- tetragonal NaAg2PS4 in I-42m: r²SCAN me* 0.29 m₀
- tetragonal BaNd2ZnO5 in I4/mcm: r²SCAN me* 0.76 m₀